{"formula": "Ti8Ir3B6", "sg": "No. 65", "xc": "r²SCAN", "density [g/cm³]": 8.57, "energy above competing phases [meV/atom]": 24, "cohesive energy [eV/atom]": 6.60, "states at Fermi level [per eV per atom]": 0.42}
{"formula": "delafossite AgFeO2", "sg": "R-3m", "xc": "r²SCAN+U+rVV10", "density [g/cm³]": 6.58, "energy above competing phases [meV/atom]": -24, "experimental value": "density = 6.39 g/cm³ (delafossite, single crystal, Berman balance in toluene)"}
{"formula": "Li7AsTe2", "sg": "No. 63", "xc": "r²SCAN+rVV10", "density [g/cm³]": 3.29, "energy above competing phases [meV/atom]": 34, "cohesive energy [eV/atom]": 2.94}
{"formula": "Mn3Si3B2O12", "sg": "No. 230", "xc": "r²SCAN+U", "density [g/cm³]": 4.33, "energy above competing phases [meV/atom]": 444}
{"formula": "NaLi2AlH6", "sg": "No. 146", "xc": "r²SCAN", "density [g/cm³]": 1.23, "cohesive energy [eV/atom]": 2.48}
{"formula": "LaPtAu", "sg": "No. 51", "xc": "r²SCAN+rVV10", "density [g/cm³]": 12.79, "energy above competing phases [meV/atom]": 51, "cohesive energy [eV/atom]": 5.68, "states at Fermi level [per eV per atom]": 0.47}
{"formula": "LiYCu2As2", "sg": "P-3m1", "xc": "r²SCAN", "density [g/cm³]": 6.29, "cohesive energy [eV/atom]": 4.02, "states at Fermi level [per eV per atom]": 0.05}
{"formula": "tetragonal Sr2ZnMoO6", "xc": "r²SCAN", "density [g/cm³]": 5.79, "energy above competing phases [meV/atom]": 0, "cohesive energy [eV/atom]": 5.37}
{"formula": "ScPaF8", "sg": "No. 112", "xc": "r²SCAN", "density [g/cm³]": 5.97, "energy above competing phases [meV/atom]": 3, "cohesive energy [eV/atom]": 5.83}
{"formula": "Ca5Mo2As4S2", "sg": "No. 12", "xc": "r²SCAN", "density [g/cm³]": 3.97, "energy above competing phases [meV/atom]": 151, "cohesive energy [eV/atom]": 4.26}
{"formula": "GeS2Br6F6", "sg": "No. 205", "xc": "r²SCAN+D4", "density [g/cm³]": 2.87, "energy above competing phases [meV/atom]": 29}
{"formula": "NaZnBeF5", "sg": "No. 15", "xc": "r²SCAN", "density [g/cm³]": 3.51, "energy above competing phases [meV/atom]": -8, "cohesive energy [eV/atom]": 4.40}
{"formula": "V3Cr2OsSi2", "sg": "C2", "xc": "r²SCAN", "density [g/cm³]": 8.44, "cohesive energy [eV/atom]": 5.26}
{"formula": "FeNiSi2", "sg": "P21", "xc": "PBE", "density [g/cm³]": 6.38, "energy above competing phases [meV/atom]": -24, "cohesive energy [eV/atom]": 5.23, "states at Fermi level [per eV per atom]": 0.10}
{"formula": "AgMnF3", "sg": "No. 167", "xc": "r²SCAN+U", "density [g/cm³]": 5.39, "energy above competing phases [meV/atom]": 25}
{"formula": "Cs7SbTe", "sg": "F-43m", "xc": "r²SCAN+rVV10", "density [g/cm³]": 2.27, "energy above competing phases [meV/atom]": 209, "cohesive energy [eV/atom]": 1.66}
{"formula": "CaAuIn", "sg": "No. 62", "xc": "PBE", "density [g/cm³]": 7.92, "energy above competing phases [meV/atom]": -38, "cohesive energy [eV/atom]": 3.10, "states at Fermi level [per eV per atom]": 0.458}
{"formula": "PdBrCl", "sg": "No. 2", "xc": "optB86b-vdW", "density [g/cm³]": 4.87, "energy above competing phases [meV/atom]": 42}
{"formula": "VIr2", "sg": "No. 62", "xc": "r²SCAN", "density [g/cm³]": 17.51, "energy above competing phases [meV/atom]": 80, "cohesive energy [eV/atom]": 6.80, "states at Fermi level [per eV per atom]": 0.88}
{"formula": "Rb4Au5", "sg": "No. 166", "xc": "r²SCAN", "density [g/cm³]": 7.50, "energy above competing phases [meV/atom]": 23, "cohesive energy [eV/atom]": 2.55, "states at Fermi level [per eV per atom]": 0.32}
{"formula": "Cs2CoAs2", "sg": "Amm2", "xc": "r²SCAN+rVV10", "density [g/cm³]": 5.02, "energy above competing phases [meV/atom]": 78, "cohesive energy [eV/atom]": 2.96}
{"formula": "Y3PdGe2", "sg": "Pnma", "xc": "r²SCAN", "density [g/cm³]": 6.14, "energy above competing phases [meV/atom]": 17, "cohesive energy [eV/atom]": 5.03, "states at Fermi level [per eV per atom]": 0.41}
{"formula": "RbMnF4", "sg": "No. 12", "xc": "PBE", "density [g/cm³]": 3.03, "cohesive energy [eV/atom]": 4.15}
{"formula": "Cs2SrICl3", "sg": "P4/nmm", "xc": "r²SCAN+rVV10", "density [g/cm³]": 3.41, "energy above competing phases [meV/atom]": 37, "cohesive energy [eV/atom]": 3.69}